Computed values

Compound, Space group, Case, Method, Remark, Result
ordered Mg0.75Cd0.25Te0.25S0.75, R3m, "uniaxial [11-20] strain of +1%, laterally clamped", r2SCAN, -, low-frequency dielectric constant 8
GaLiSe2, P-4m2, -, rSCAN, doubtful, directionally averaged hole effective mass (harmonic mean) 0.518 m0